CuBaGe3 (I4mm, No. 107) | SevenNet-0 (machine-learned potential) | shear modulus (Hill average): 12.92 GPa | Young's modulus (Hill average): 35.74 GPa | elastic constant C11: 69.05 GPa | elastic constant C12: 50.11 GPa | elastic constant C13: 40.18 GPa | elastic constant C33: 62.25 GPa